[r2SCAN (VASP, relaxed)] Ga-doped a-Ti0.33(Si,Ge)0.67/Si0.5Ge0.5 contact stack (sample 3, dopant substituted for Ge at site 3 of the amorphous film, local environment of 4 Ti and 2 Si): segregation energy E_seg from the bulk = -0.203 eV, electron barrier height shift = 0.135 eV, dopant-induced volume change = 0.450 Å3
[HSE06 with spin–orbit coupling] S_Ge at the a-Ti0.50(Si,Ge)0.50/Si0.5Ge0.5 interface (layer 1, site 4, neighbors: 1 Ti + 1 Ge + 2 Si, sample 15): segregation energy E_seg from the bulk = -2.59 eV, electron barrier height shift = -0.511 eV
[PET-MAD (a learned potential, unrelaxed)] Sb for Si in plane 3 (site 1, with 3 Ge and 1 Si as neighbours) at a contact of amorphous Ti0.50(Si,Ge)0.50 on Si0.5Ge0.5, sample 7: segregation energy E_seg from the bulk = -0.099 eV
[r2SCAN (VASP, relaxed)] Ga-for-Si substitution in layer 3 of a-Ti0.50Si0.50/Si interface sample 1 (site 4, NN: 1 Ti + 4 Si): segregation energy E_seg from the bulk = -1.17 eV, electron barrier height shift = 0.281 eV, dopant-induced volume change = 1.17 Å3